Computed values

formula, space group, case, method, remark, surface formation energy [J m-2]
ordered Sn0.5Si0.5O2, Cmmm, "(010) face, film thickness 13.0 Å", LDA, doubtful: it includes the strain energy of another functional's geometry, 1.48
α-PbO2-type germanium oxide, -, "(100) face, film thickness 8.6 Å", LAK, doubtful: it includes the strain energy of another functional's geometry, 1.91
B20 MnSi, P213, "(001) surface, 6.8 Å film", PET-OMat-S (machine-learned potential), -, 2.06
intermetallic NiAg3, P4/mmm, "(110) face, film thickness 4.0 Å", EAM (force field), -, 1.09
ordered Ga0.5Al0.5Sb, Cm, "(010) face, film thickness 11.0 Å", PBE, -, 0.30
intermetallic LiSc, P4/mmm, "(110) face, film thickness 12.5 Å", r²SCAN+rVV10, doubtful: it includes the strain energy of another functional's geometry, 0.97
O3-LiMoO2, -, "(11-20) face, film thickness 6.9 Å", PBEsol, -, 1.88
Pb3S2Se, P-3m1, "(10-10) face, film thickness 14.6 Å", TPSS, doubtful: it includes the strain energy of another functional's geometry, 0.39